DFT results

## amorphous In-Ga oxide (In:Ga = 1:5), O atom (bonded to 3 Ga; 3.28 Å from the defect) at interstitial H (charge +1; as a hydroxyl; nearest metals Ga at 2.5 Å, Ga at 2.6 Å, In at 2.7 Å, Ga at 3.2 Å and Ga at 3.4 Å)
DFT-r2SCAN results
remark: such values missed their lab check; a learned potential made the glass; includes a lasting rearrangement of the glass
¹⁷O NMR quadrupolar coupling parameter C_Q: 6.13 MHz
EFG asymmetry parameter η: 0.12